Relaxed structures from a DFT study of W(NtBu)2(NMe2)2 adsorbed on chlorinated rutile TiO2(110), with 2.6 terminal Cl and 2.6 bridging Cl per nm²

They can include metastable forms and reference structures, such as a clean host or a free molecule. Learned potentials proposed many of the starting structures, and made any amorphous part.

A slab (C12Cl12H54N4O150Ti72W), relaxed in r2SCAN+rVV10 with the first 108 atoms held:
305
Lattice="17.7045 0 0 0 12.9648 0 0 0 35" pbc="T T F"
H 0.857 6.479 5
H 3.808 6.479 5
H 6.759 6.479 5
H 9.71 6.479 5
H 12.66 6.479 5
H 15.611 6.479 5
H 0.857 12.962 5
H 3.808 12.962 5
H 6.759 12.962 5
H 9.71 12.962 5
H 12.66 12.962 5
H 15.611 12.962 5
H 2.945 4.038 5.433
H 5.896 4.038 5.433
H 8.846 4.038 5.433
H 11.797 4.038 5.433
H 14.748 4.038 5.433
H 17.698 4.038 5.433
O 2.939 6.291 5.391
O 5.889 6.291 5.391
O 8.84 6.291 5.391
O 11.791 6.291 5.391
O 14.742 6.291 5.391
O 17.692 6.291 5.391
H 2.945 10.521 5.433
H 5.896 10.521 5.433
H 8.846 10.521 5.433
H 11.797 10.521 5.433
H 14.748 10.521 5.433
H 17.699 10.521 5.433
O 2.938 12.774 5.391
O 5.889 12.773 5.391
O 8.84 12.773 5.391
O 11.791 12.773 5.391
O 14.742 12.773 5.391
O 17.692 12.774 5.391
O 0 3.241 6.001
O 2.951 3.241 6.001
O 5.902 3.241 6.001
O 8.852 3.241 6.001
O 11.803 3.241 6.001
O 14.754 3.241 6.001
O 0 9.724 6.001
O 2.951 9.724 6.001
O 5.901 9.724 6.001
O 8.852 9.724 6.001
O 11.803 9.724 6.001
O 14.754 9.724 6.001
Ti 0 0 7.27
Ti 2.951 0 7.27
Ti 5.902 0 7.27
Ti 8.852 0 7.27
Ti 11.803 0 7.27
Ti 14.754 0 7.27
O 1.475 1.269 7.27
O 4.426 1.269 7.27
O 7.377 1.269 7.27
O 10.328 1.269 7.27
O 13.278 1.269 7.27
O 16.229 1.269 7.27
Ti 1.475 3.241 7.27
Ti 4.426 3.241 7.27
Ti 7.377 3.241 7.27
Ti 10.328 3.241 7.27
Ti 13.278 3.241 7.27
Ti 16.229 3.241 7.27
O 1.475 5.214 7.27
O 4.426 5.214 7.27
O 7.377 5.214 7.27
O 10.328 5.214 7.27
O 13.278 5.214 7.27
O 16.229 5.214 7.27
Ti 0 6.482 7.27
Ti 2.951 6.482 7.27
Ti 5.902 6.482 7.27
Ti 8.852 6.482 7.27
Ti 11.803 6.482 7.27
Ti 14.754 6.482 7.27
O 1.475 7.751 7.27
O 4.426 7.751 7.27
O 7.377 7.751 7.27
O 10.328 7.751 7.27
O 13.278 7.751 7.27
O 16.229 7.751 7.27
Ti 1.475 9.724 7.27
Ti 4.426 9.724 7.27
Ti 7.377 9.724 7.27
Ti 10.328 9.724 7.27
Ti 13.278 9.724 7.27
Ti 16.229 9.724 7.27
O 1.475 11.696 7.27
O 4.426 11.696 7.27
O 7.377 11.696 7.27
O 10.328 11.696 7.27
O 13.278 11.696 7.27
O 16.229 11.696 7.27
O 0 3.241 8.538
O 2.951 3.241 8.538
O 5.902 3.241 8.538
O 8.852 3.241 8.538
O 11.803 3.241 8.538
O 14.754 3.241 8.538
O 0 9.724 8.538
O 2.951 9.724 8.538
O 5.901 9.724 8.538
O 8.852 9.724 8.538
O 11.803 9.724 8.538
O 14.754 9.724 8.538
O 0.009 6.461 9.284
O 2.964 6.467 9.292
O 5.894 6.468 9.279
O 8.881 6.466 9.271
O 11.834 6.463 9.307
O 14.735 6.458 9.303
O 0.031 12.949 9.271
O 2.98 12.945 9.308
O 5.883 12.94 9.303
O 8.861 12.943 9.284
O 11.815 12.949 9.29
O 14.748 12.951 9.277
Ti 7.384 6.462 10.357
Ti 16.163 6.47 10.448
Ti 16.237 12.945 10.354
Ti 7.316 12.952 10.445
O 1.47 1.963 10.542
O 4.434 1.963 10.546
O 7.387 1.962 10.529
O 10.335 1.96 10.535
O 13.293 1.962 10.545
O 16.233 1.956 10.528
Ti 0.013 3.239 10.541
Ti 5.907 3.231 10.548
Ti 11.806 3.243 10.523
O 1.466 4.49 10.544
O 4.436 4.497 10.534
O 7.383 4.502 10.53
O 10.338 4.492 10.543
O 16.236 4.485 10.547
Ti 1.5 6.479 10.486
Ti 10.447 6.466 10.494
O 1.482 8.443 10.537
O 4.44 8.445 10.545
O 7.38 8.439 10.529
O 10.324 8.446 10.541
O 13.287 8.447 10.55
O 16.239 8.445 10.531
Ti 2.953 9.725 10.521
Ti 8.867 9.722 10.542
O 1.486 10.975 10.544
O 7.383 10.968 10.547
O 10.319 10.972 10.544
O 13.288 10.979 10.532
O 16.235 10.984 10.527
Ti 1.595 12.948 10.497
Ti 10.356 12.962 10.494
Ti 2.964 3.214 10.582
Ti 8.851 3.226 10.643
Ti 14.756 3.211 10.56
O 13.293 4.481 10.576
Ti 4.348 6.456 10.6
Ti -0.001 9.71 10.647
Ti 5.905 9.693 10.561
Ti 11.816 9.698 10.589
Ti 14.76 9.715 10.55
O 4.44 10.964 10.576
Ti 13.196 12.938 10.596
Ti 13.308 6.47 10.736
Ti 4.458 12.951 10.736
O 0.009 6.459 11.781
O 2.953 6.465 11.821
O 5.924 6.477 11.805
O 8.834 6.474 11.774
O 14.795 6.47 11.845
O 8.864 12.941 11.784
O 11.805 12.947 11.816
O 5.942 12.953 11.845
O 14.779 12.955 11.798
O 17.681 12.951 11.781
O 11.792 6.463 11.852
O 2.94 12.946 11.855
O 2.975 3.234 12.498
O 5.91 3.236 12.498
O 8.851 3.233 12.544
O 11.793 3.223 12.509
O 2.941 9.706 12.51
O 11.828 9.72 12.503
O 14.763 9.728 12.502
O 17.701 9.726 12.546
O 14.789 3.216 12.584
O 17.69 3.213 12.57
O 5.934 9.7 12.583
O 8.843 9.703 12.569
Ti 8.861 6.465 13.538
Ti 0.006 12.947 13.546
Ti 14.751 0.022 13.582
Ti 0.012 6.469 13.551
Ti 5.905 6.5 13.595
Ti 8.868 12.95 13.555
Ti 16.25 3.241 13.694
Ti 7.402 9.722 13.69
O 1.449 1.245 13.818
O 7.435 1.244 13.807
O 10.305 1.237 13.849
O 13.297 1.247 13.842
Ti 1.65 3.227 13.841
Ti 7.254 3.242 13.808
Ti 10.387 3.221 13.811
O 1.471 5.211 13.832
O 10.278 5.207 13.817
O 1.449 7.72 13.838
O 10.304 7.727 13.817
O 16.285 7.728 13.805
Ti 1.534 9.701 13.813
Ti 16.104 9.729 13.815
O 1.427 11.691 13.826
O 4.428 1.218 13.868
O 16.237 1.239 13.897
Ti 13.153 3.265 13.885
O 4.471 5.241 13.885
O 7.382 5.231 13.856
O 13.301 5.21 13.883
O 16.273 5.194 13.86
O 4.449 7.728 13.853
O 7.389 7.723 13.883
O 13.279 7.701 13.872
Ti 4.301 9.743 13.881
Ti 10.505 9.713 13.854
O 4.445 11.693 13.882
O 7.423 11.678 13.859
O 10.329 11.698 13.853
O 13.323 11.727 13.893
O 16.226 11.723 13.892
Ti 5.935 0.011 14.029
Ti 4.46 3.22 13.954
Ti 2.961 6.457 14.03
Ti 11.786 6.475 14.037
Ti 14.785 6.495 14.033
Ti 13.312 9.707 13.965
Ti 2.935 12.956 14.032
Ti 11.815 12.948 14.07
O 2.986 3.228 15.024
O 5.917 3.212 15.021
O 11.769 3.236 14.999
O 2.918 9.712 15.001
O 11.838 9.71 15.034
O 14.771 9.693 15.024
Cl 0.075 3.232 15.655
Cl 8.85 3.226 15.668
Cl 14.703 3.161 15.662
Cl 0 9.699 15.668
Cl 5.853 9.671 15.656
Cl 8.918 9.702 15.651
Cl 6.113 0.093 16.245
Cl 14.973 6.568 16.246
Cl 11.784 0.026 16.285
H 7.596 6.379 16.336
Cl 11.591 6.446 16.25
Cl 2.893 6.473 16.256
Cl 2.75 12.948 16.253
H 5.897 6.896 16.519
H 6.322 5.158 16.569
C 6.648 6.165 16.837
H 3.037 3.465 17.334
H 3.691 8.925 17.547
H 1.1 4.762 18.029
H 1.283 8.255 18.058
H 8.289 7.907 18.224
H 3.343 10.539 18.181
H 4.504 3.473 18.334
H 8.863 5.425 18.269
C 3.416 3.481 18.363
C 6.865 6.277 18.354
H 6.601 8.426 18.371
C 3.684 9.536 18.45
H 7.58 4.237 18.556
C 7.333 7.691 18.706
H 0.968 9.861 18.734
C 7.918 5.248 18.787
H 4.702 9.607 18.836
H 3.064 2.567 18.858
N 5.635 5.98 19.026
C 1.324 8.855 18.968
C 1.476 4.723 19.059
N 2.926 4.658 19.059
H 1.052 3.829 19.532
C 2.761 8.913 19.499
H 1.128 5.607 19.59
H 0.658 8.412 19.71
W 4.072 6.049 19.849
N 3.179 7.57 19.8
H 7.456 7.788 19.786
H 8.093 5.322 19.862
H 2.491 10.758 20.599
C 2.807 9.732 20.796
H 3.821 9.749 21.198
H 5.988 4.35 21.337
H 2.14 9.301 21.545
N 4.415 5.677 21.753
C 5.454 4.764 22.19
H 2.929 6.943 22.511
H 5.025 3.938 22.771
H 6.176 5.283 22.835
C 3.684 6.247 22.867
H 3.192 5.458 23.453
H 4.367 6.779 23.543

A slab (C12Cl12H54N4O150Ti72W), relaxed in r2SCAN+rVV10 with the first 108 atoms held:
305
Lattice="17.7045 0 0 0 12.9648 0 0 0 35" pbc="T T F"
H 0.857 6.479 5
H 3.808 6.479 5
H 6.759 6.479 5
H 9.71 6.479 5
H 12.66 6.479 5
H 15.611 6.479 5
H 0.857 12.962 5
H 3.808 12.962 5
H 6.759 12.962 5
H 9.71 12.962 5
H 12.66 12.962 5
H 15.611 12.962 5
H 2.945 4.038 5.433
H 5.896 4.038 5.433
H 8.846 4.038 5.433
H 11.797 4.038 5.433
H 14.748 4.038 5.433
H 17.698 4.038 5.433
O 2.939 6.291 5.391
O 5.889 6.291 5.391
O 8.84 6.291 5.391
O 11.791 6.291 5.391
O 14.742 6.291 5.391
O 17.692 6.291 5.391
H 2.945 10.521 5.433
H 5.896 10.521 5.433
H 8.846 10.521 5.433
H 11.797 10.521 5.433
H 14.748 10.521 5.433
H 17.699 10.521 5.433
O 2.938 12.774 5.391
O 5.889 12.773 5.391
O 8.84 12.773 5.391
O 11.791 12.773 5.391
O 14.742 12.773 5.391
O 17.692 12.774 5.391
O 0 3.241 6.001
O 2.951 3.241 6.001
O 5.902 3.241 6.001
O 8.852 3.241 6.001
O 11.803 3.241 6.001
O 14.754 3.241 6.001
O 0 9.724 6.001
O 2.951 9.724 6.001
O 5.901 9.724 6.001
O 8.852 9.724 6.001
O 11.803 9.724 6.001
O 14.754 9.724 6.001
Ti 0 0 7.27
Ti 2.951 0 7.27
Ti 5.902 0 7.27
Ti 8.852 0 7.27
Ti 11.803 0 7.27
Ti 14.754 0 7.27
O 1.475 1.269 7.27
O 4.426 1.269 7.27
O 7.377 1.269 7.27
O 10.328 1.269 7.27
O 13.278 1.269 7.27
O 16.229 1.269 7.27
Ti 1.475 3.241 7.27
Ti 4.426 3.241 7.27
Ti 7.377 3.241 7.27
Ti 10.328 3.241 7.27
Ti 13.278 3.241 7.27
Ti 16.229 3.241 7.27
O 1.475 5.214 7.27
O 4.426 5.214 7.27
O 7.377 5.214 7.27
O 10.328 5.214 7.27
O 13.278 5.214 7.27
O 16.229 5.214 7.27
Ti 0 6.482 7.27
Ti 2.951 6.482 7.27
Ti 5.902 6.482 7.27
Ti 8.852 6.482 7.27
Ti 11.803 6.482 7.27
Ti 14.754 6.482 7.27
O 1.475 7.751 7.27
O 4.426 7.751 7.27
O 7.377 7.751 7.27
O 10.328 7.751 7.27
O 13.278 7.751 7.27
O 16.229 7.751 7.27
Ti 1.475 9.724 7.27
Ti 4.426 9.724 7.27
Ti 7.377 9.724 7.27
Ti 10.328 9.724 7.27
Ti 13.278 9.724 7.27
Ti 16.229 9.724 7.27
O 1.475 11.696 7.27
O 4.426 11.696 7.27
O 7.377 11.696 7.27
O 10.328 11.696 7.27
O 13.278 11.696 7.27
O 16.229 11.696 7.27
O 0 3.241 8.538
O 2.951 3.241 8.538
O 5.902 3.241 8.538
O 8.852 3.241 8.538
O 11.803 3.241 8.538
O 14.754 3.241 8.538
O 0 9.724 8.538
O 2.951 9.724 8.538
O 5.901 9.724 8.538
O 8.852 9.724 8.538
O 11.803 9.724 8.538
O 14.754 9.724 8.538
O 0.009 6.461 9.287
O 2.963 6.466 9.292
O 5.895 6.468 9.278
O 8.885 6.466 9.272
O 11.834 6.463 9.31
O 14.735 6.458 9.305
O 0.032 12.949 9.272
O 2.981 12.946 9.309
O 5.883 12.94 9.305
O 8.861 12.944 9.286
O 11.815 12.95 9.292
O 14.746 12.951 9.278
Ti 7.386 6.463 10.352
Ti 16.165 6.47 10.447
Ti 16.236 12.945 10.354
Ti 7.32 12.952 10.444
O 1.471 1.962 10.542
O 4.435 1.964 10.549
O 7.387 1.962 10.531
O 10.334 1.961 10.539
O 13.293 1.962 10.546
O 16.233 1.956 10.528
Ti 0.013 3.24 10.54
Ti 5.909 3.233 10.547
Ti 11.806 3.243 10.521
O 1.466 4.49 10.543
O 4.436 4.497 10.532
O 7.384 4.501 10.527
O 10.338 4.492 10.545
O 16.236 4.485 10.548
Ti 1.5 6.48 10.493
Ti 10.448 6.466 10.498
O 1.482 8.444 10.536
O 4.441 8.445 10.545
O 7.382 8.439 10.527
O 10.324 8.446 10.543
O 16.239 8.446 10.532
Ti 2.953 9.725 10.515
Ti 8.868 9.722 10.536
Ti 14.761 9.715 10.548
O 1.486 10.976 10.544
O 7.385 10.968 10.547
O 10.319 10.973 10.545
O 13.288 10.979 10.534
O 16.236 10.985 10.528
Ti 1.592 12.949 10.493
Ti 10.358 12.962 10.497
Ti 2.964 3.216 10.579
Ti 8.851 3.227 10.646
Ti 14.757 3.211 10.559
O 13.293 4.481 10.577
Ti 4.344 6.456 10.595
O 13.287 8.447 10.551
Ti -0.001 9.709 10.648
Ti 5.906 9.693 10.556
Ti 11.818 9.698 10.588
O 4.441 10.965 10.576
Ti 13.197 12.938 10.595
Ti 13.309 6.47 10.738
Ti 4.461 12.953 10.73
O 0.012 6.46 11.786
O 2.954 6.465 11.819
O 5.928 6.471 11.797
O 8.829 6.469 11.781
O 14.796 6.471 11.846
O 8.862 12.941 11.787
O 11.805 12.947 11.818
O 5.943 12.953 11.847
O 14.78 12.956 11.799
O 17.68 12.954 11.778
O 11.793 6.463 11.855
O 2.942 12.946 11.853
O 2.975 3.24 12.497
O 5.917 3.245 12.502
O 8.845 3.24 12.55
O 11.793 3.223 12.511
O 2.938 9.703 12.507
O 11.828 9.721 12.504
O 14.766 9.729 12.504
O 17.702 9.72 12.548
O 14.789 3.217 12.584
O 17.692 3.218 12.57
O 5.939 9.7 12.58
O 8.842 9.698 12.57
Ti 8.861 6.465 13.546
Ti 0.005 12.95 13.544
Ti 14.751 0.023 13.582
Ti 0.015 6.471 13.556
Ti 5.901 6.504 13.579
Ti 8.87 12.951 13.557
Ti 16.253 3.243 13.693
Ti 7.407 9.721 13.689
O 1.448 1.248 13.809
O 7.433 1.243 13.815
O 10.304 1.238 13.847
O 13.298 1.247 13.842
Ti 1.652 3.228 13.844
Ti 7.254 3.246 13.821
Ti 10.388 3.223 13.81
O 1.48 5.218 13.847
O 10.278 5.207 13.823
O 4.446 7.729 13.836
O 10.302 7.727 13.823
O 16.29 7.73 13.81
Ti 1.536 9.711 13.817
Ti 16.106 9.729 13.816
O 1.424 11.689 13.808
O 4.43 1.219 13.861
O 16.238 1.24 13.897
Ti 4.459 3.231 13.948
Ti 13.155 3.265 13.886
O 4.471 5.244 13.888
O 7.374 5.24 13.896
O 13.303 5.21 13.882
O 16.276 5.196 13.858
O 1.454 7.721 13.853
O 7.385 7.721 13.893
O 13.281 7.702 13.871
Ti 4.302 9.74 13.864
Ti 10.508 9.711 13.854
O 4.451 11.69 13.871
O 7.421 11.677 13.861
O 10.329 11.699 13.851
O 13.324 11.728 13.894
O 16.228 11.724 13.893
Ti 5.936 0.007 14.015
Ti 11.789 6.475 14.04
Ti 14.788 6.495 14.033
Ti 13.314 9.706 13.966
Ti 2.941 12.959 13.997
Ti 2.959 6.465 14.055
Ti 11.816 12.947 14.067
O 2.989 3.224 15.025
O 5.911 3.208 15.025
O 11.769 3.236 14.999
O 2.925 9.725 14.998
O 11.839 9.71 15.034
O 14.773 9.693 15.026
Cl 0.073 3.246 15.649
Cl 8.851 3.213 15.676
Cl 14.704 3.159 15.663
Cl 5.85 9.628 15.654
Cl 0.007 9.708 15.679
Cl 8.917 9.716 15.652
Cl 6.092 0.069 16.247
Cl 11.611 6.447 16.248
Cl 14.973 6.566 16.243
Cl 2.724 12.926 16.218
Cl 11.783 0.026 16.283
Cl 2.947 6.503 16.283
H 4.494 2.595 17.086
H 3.82 10.285 17.365
H 2.91 2.333 17.84
H 0.403 1.37 17.862
C 3.941 2.615 18.032
H 6.517 2.114 18.339
H 2.413 10.808 18.302
H 6.104 10.764 18.314
H 0.206 11.869 18.268
H 3.97 3.647 18.407
C 3.433 10.445 18.378
C 0.104 1.559 18.894
H 16.722 1.661 18.931
H 3.436 9.473 18.888
N 4.561 1.718 18.988
N 4.26 11.388 19.104
H 0.552 2.501 19.216
C 5.933 2.102 19.267
C 5.617 10.907 19.286
C 17.638 12.059 19.308
H 16.55 12.116 19.377
N 1.992 0.287 19.657
H 5.966 3.111 19.699
C 0.565 0.406 19.791
H 5.616 9.943 19.81
W 3.729 0.163 19.864
H 0.278 11.221 19.917
H 6.207 11.616 19.868
H 6.399 1.41 19.968
C 0.188 0.674 21.248
H 16.81 0.778 21.347
N 4.356 0.171 21.526
H 0.66 1.595 21.596
H 0.521 12.818 21.885
C 4.5 0.176 22.949
H 6.07 1.675 22.878
H 6.423 12.14 22.855
H 5.044 11.043 23.026
H 4.44 2.341 23.069
H 2.699 11.998 23.317
C 5.455 12.004 23.339
H 2.462 0.786 23.352
C 5.104 1.526 23.362
C 3.143 12.945 23.629
H 5.246 1.561 24.445
H 5.604 11.985 24.42
H 3.253 12.937 24.716

A slab (C12Cl12H54N4O150Ti72W, net moment 0.9 μB), relaxed in r2SCAN+rVV10 with the first 108 atoms held:
305
Lattice="17.7045 0 0 0 12.9648 0 0 0 35" pbc="T T F"
H 0.857 6.479 5
H 3.808 6.479 5
H 6.759 6.479 5
H 9.71 6.479 5
H 12.66 6.479 5
H 15.611 6.479 5
H 0.857 12.962 5
H 3.808 12.962 5
H 6.759 12.962 5
H 9.71 12.962 5
H 12.66 12.962 5
H 15.611 12.962 5
H 2.945 4.038 5.433
H 5.896 4.038 5.433
H 8.846 4.038 5.433
H 11.797 4.038 5.433
H 14.748 4.038 5.433
H 17.698 4.038 5.433
O 2.939 6.291 5.391
O 5.889 6.291 5.391
O 8.84 6.291 5.391
O 11.791 6.291 5.391
O 14.742 6.291 5.391
O 17.692 6.291 5.391
H 2.945 10.521 5.433
H 5.896 10.521 5.433
H 8.846 10.521 5.433
H 11.797 10.521 5.433
H 14.748 10.521 5.433
H 17.699 10.521 5.433
O 2.938 12.774 5.391
O 5.889 12.773 5.391
O 8.84 12.773 5.391
O 11.791 12.773 5.391
O 14.742 12.773 5.391
O 17.692 12.774 5.391
O 0 3.241 6.001
O 2.951 3.241 6.001
O 5.902 3.241 6.001
O 8.852 3.241 6.001
O 11.803 3.241 6.001
O 14.754 3.241 6.001
O 0 9.724 6.001
O 2.951 9.724 6.001
O 5.901 9.724 6.001
O 8.852 9.724 6.001
O 11.803 9.724 6.001
O 14.754 9.724 6.001
Ti 0 0 7.27
Ti 2.951 0 7.27
Ti 5.902 0 7.27
Ti 8.852 0 7.27
Ti 11.803 0 7.27
Ti 14.754 0 7.27
O 1.475 1.269 7.27
O 4.426 1.269 7.27
O 7.377 1.269 7.27
O 10.328 1.269 7.27
O 13.278 1.269 7.27
O 16.229 1.269 7.27
Ti 1.475 3.241 7.27
Ti 4.426 3.241 7.27
Ti 7.377 3.241 7.27
Ti 10.328 3.241 7.27
Ti 13.278 3.241 7.27
Ti 16.229 3.241 7.27
O 1.475 5.214 7.27
O 4.426 5.214 7.27
O 7.377 5.214 7.27
O 10.328 5.214 7.27
O 13.278 5.214 7.27
O 16.229 5.214 7.27
Ti 0 6.482 7.27
Ti 2.951 6.482 7.27
Ti 5.902 6.482 7.27
Ti 8.852 6.482 7.27
Ti 11.803 6.482 7.27
Ti 14.754 6.482 7.27
O 1.475 7.751 7.27
O 4.426 7.751 7.27
O 7.377 7.751 7.27
O 10.328 7.751 7.27
O 13.278 7.751 7.27
O 16.229 7.751 7.27
Ti 1.475 9.724 7.27
Ti 4.426 9.724 7.27
Ti 7.377 9.724 7.27
Ti 10.328 9.724 7.27
Ti 13.278 9.724 7.27
Ti 16.229 9.724 7.27
O 1.475 11.696 7.27
O 4.426 11.696 7.27
O 7.377 11.696 7.27
O 10.328 11.696 7.27
O 13.278 11.696 7.27
O 16.229 11.696 7.27
O 0 3.241 8.538
O 2.951 3.241 8.538
O 5.902 3.241 8.538
O 8.852 3.241 8.538
O 11.803 3.241 8.538
O 14.754 3.241 8.538
O 0 9.724 8.538
O 2.951 9.724 8.538
O 5.901 9.724 8.538
O 8.852 9.724 8.538
O 11.803 9.724 8.538
O 14.754 9.724 8.538
O 0.009 6.461 9.288
O 2.962 6.467 9.293
O 5.896 6.468 9.278
O 8.884 6.466 9.272
O 11.835 6.463 9.31
O 14.736 6.457 9.306
O 0.032 12.949 9.273
O 2.981 12.945 9.311
O 5.882 12.939 9.304
O 8.862 12.943 9.284
O 11.818 12.949 9.292
O 14.748 12.95 9.279
Ti 7.385 6.462 10.354
Ti 16.167 6.468 10.448
Ti 16.238 12.943 10.355
Ti 7.316 12.951 10.442
Ti 10.356 -0.001 10.492
O 1.471 1.962 10.543
O 4.433 1.963 10.546
O 7.387 1.961 10.527
O 10.336 1.96 10.534
O 13.294 1.962 10.546
O 16.234 1.956 10.53
Ti 0.013 3.24 10.539
Ti 5.905 3.23 10.542
Ti 11.807 3.245 10.518
O 1.466 4.489 10.546
O 4.434 4.496 10.531
O 7.383 4.501 10.527
O 10.34 4.492 10.542
Ti 1.501 6.481 10.494
Ti 10.448 6.468 10.497
O 1.482 8.443 10.537
O 4.44 8.445 10.545
O 7.381 8.439 10.528
O 10.325 8.446 10.541
O 16.24 8.445 10.533
Ti 2.952 9.726 10.519
Ti 8.867 9.722 10.537
O 1.486 10.975 10.545
O 7.384 10.968 10.547
O 10.32 10.972 10.543
O 13.289 10.979 10.534
O 16.236 10.984 10.53
Ti 1.594 12.95 10.499
Ti 2.962 3.217 10.587
Ti 8.851 3.227 10.632
Ti 14.758 3.208 10.563
O 13.294 4.481 10.577
O 16.237 4.485 10.55
Ti 4.344 6.456 10.597
O 13.287 8.446 10.55
Ti -0.001 9.71 10.647
Ti 5.905 9.691 10.557
Ti 11.817 9.7 10.585
Ti 14.76 9.711 10.55
O 4.44 10.964 10.576
Ti 13.2 12.937 10.595
Ti 13.31 6.469 10.737
Ti 4.453 12.951 10.732
O 0.013 6.458 11.788
O 2.954 6.465 11.82
O 5.924 6.474 11.797
O 8.834 6.474 11.778
O 14.795 6.47 11.847
O 8.865 12.94 11.78
O 11.807 12.947 11.82
O 5.942 12.953 11.846
O 14.78 12.955 11.8
O 17.683 12.953 11.784
O 11.793 6.462 11.857
O 2.941 12.947 11.855
O 2.973 3.236 12.503
O 5.904 3.238 12.492
O 8.852 3.237 12.537
O 11.796 3.222 12.508
O -0.002 9.723 12.549
O 2.939 9.704 12.509
O 11.829 9.719 12.502
O 14.765 9.726 12.504
O 14.789 3.217 12.587
O 17.694 3.215 12.575
O 5.935 9.702 12.581
O 8.845 9.699 12.568
Ti 8.858 6.467 13.544
Ti 0.007 12.949 13.549
Ti 8.867 12.95 13.549
Ti 14.753 0.021 13.583
Ti 0.016 6.469 13.558
Ti 5.904 6.501 13.582
Ti 16.256 3.241 13.694
Ti 7.404 9.724 13.685
O 1.453 1.243 13.83
O 7.435 1.246 13.79
O 10.304 1.236 13.843
O 13.298 1.246 13.84
Ti 7.253 3.242 13.792
Ti 10.387 3.224 13.795
O 10.276 5.206 13.818
O 4.449 7.73 13.844
O 10.305 7.726 13.824
O 16.288 7.727 13.809
Ti 1.534 9.704 13.818
Ti 10.508 9.709 13.849
Ti 16.106 9.727 13.818
O 1.428 11.691 13.828
O 7.425 11.676 13.846
O 10.33 11.698 13.848
O 4.432 1.218 13.873
O 16.238 1.238 13.899
Ti 1.654 3.227 13.856
Ti 13.154 3.261 13.89
O 1.479 5.215 13.855
O 4.472 5.244 13.889
O 7.377 5.235 13.857
O 13.301 5.208 13.884
O 16.275 5.194 13.863
O 1.455 7.718 13.854
O 7.385 7.727 13.874
O 13.277 7.699 13.875
Ti 4.3 9.739 13.874
O 4.451 11.692 13.876
O 13.323 11.726 13.892
O 16.229 11.723 13.894
Ti 5.933 0.009 14.002
Ti 4.461 3.226 13.957
Ti 11.789 6.472 14.033
Ti 14.788 6.493 14.033
Ti 13.314 9.706 13.965
Ti 11.814 12.946 14.047
Ti 2.937 12.953 14.04
Ti 2.964 6.462 14.063
O 2.991 3.227 15.033
O 5.924 3.218 15.012
O 11.763 3.232 14.999
O 2.921 9.719 14.998
O 11.838 9.71 15.032
O 14.771 9.692 15.026
Cl 8.839 3.214 15.649
Cl 8.917 9.715 15.647
Cl 0.069 3.231 15.656
Cl 14.698 3.158 15.668
Cl 0.003 9.698 15.672
Cl 5.848 9.659 15.661
Cl 6.16 0.077 16.228
Cl 14.965 6.566 16.246
Cl 11.787 0.03 16.278
Cl 11.592 6.427 16.253
Cl 2.959 6.498 16.287
Cl 2.778 12.925 16.256
H 6.978 7.212 16.379
H 8.31 6.032 16.508
H 6.634 5.463 16.604
C 7.306 6.288 16.862
H 4.895 2.429 17.242
H 9.157 0.931 17.527
H 10.727 2.806 17.593
H 3.269 2.809 17.828
H 4.525 4.058 17.827
C 4.334 2.995 17.985
H 8.006 8.557 18.279
C 7.33 6.5 18.38
H 9.319 7.371 18.371
H 5.59 7.796 18.407
C 8.966 1.108 18.593
C 10.426 3.032 18.623
H 5.216 6.077 18.611
C 8.319 7.615 18.734
H 7.967 0.752 18.834
H 10.463 4.112 18.764
H 5.044 0.494 18.862
N 9.092 2.521 18.892
C 5.925 6.864 18.87
N 7.762 5.28 19.004
H 9.71 0.528 19.154
H 11.156 2.558 19.29
C 4.747 2.575 19.397
H 3.425 0.86 19.469
C 4.488 1.078 19.596
N 6.154 2.824 19.59
W 7.696 3.658 19.711
H 8.361 7.751 19.817
H 5.925 6.99 19.955
H 2.9 3.21 20.333
H 4.163 4.454 20.307
C 3.972 3.388 20.441
H 4.791 0.767 20.598
H 9.183 5.648 21.392
H 4.274 3.103 21.451
N 8.055 3.895 21.633
H 6.976 2.198 22.229
C 8.822 4.997 22.185
C 7.553 3.009 22.666
H 9.68 4.622 22.755
H 8.201 5.589 22.872
H 8.382 2.584 23.245
H 6.91 3.562 23.365
